Simulation summary

Within DFT-HSE06, free-standing GaSe monolayer with an N adatom (remark: the same atoms are lower as another defect; not checked against measurements) is found to have an E^f[D^0] with N₂(g) as the reservoir of 3.81 eV.
Ag_Mo in free-standing monolayer 2H-MoTe₂ was studied in r²SCAN+rVV10 (remark: not checked against measurements), where its energy to form the neutral defect, taking Ag(fcc) and Mo(bcc) as reference states equals 3.70 eV.
Within r²SCAN+rVV10, B_i (intralayer) in free-standing monolayer 1T-HfS₂ (remark: depends on the cell's size; a carrier spreads over the cell; not checked against measurements) is found to have a formation energy in the 0 charge state from α-B of 3.23 eV.
Within r²SCAN+rVV10, the Nb_W+C_Se complex, two substituents on neighbouring sites, in isolated free-standing monolayer 2H-WSe₂ (remark: not checked against measurements) is found to have a formation energy when neutral (from bcc Nb, graphite, bcc W and solid Se) of 2.21 eV.
Within DFT-HSE06, complex of F_S and an adjacent in-plane V_S in a free-standing 2H-phase WS₂ monolayer (remark: not checked against measurements) is found to have a charge-neutral formation energy with respect to F₂ gas and α-sulfur of 2.98 eV.